triclinic In2Al2PSb3 in #1 | r²SCAN | calculated largest spacing between adjacent energy levels near the Fermi level 0.600 eV | calculated energy gap between occupied and unoccupied states 0.600 eV